Calculated properties

DFT-PBEsol gives In2GaAl2P5 (No. 160) (+3.6% uniaxial strain along [1-100], other dimensions held) an E_strain of 11.84 meV/atom and a longitudinal stress in uniaxial tension (+) or compression (−) of 4.620 GPa.